First-principles data

formula & method & d$_{min}$(adatom–Au) at the lowest-energy adsorption site [angstrom] & height above the topmost atom of the clean surface at the most stable adsorption site [angstrom] & Bader charge at the lowest-energy site [e] & absolute value of the Hirshfeld-projected spin moment on the adatom, most stable site [μB] & hcp-site energy referenced to the fcc site [eV] \\
\hline
single Os adatom on the Au(111) surface & r2SCAN+rVV10 & 2.57 & 1.74 & 0.31 & 3.04 & 0.087 \\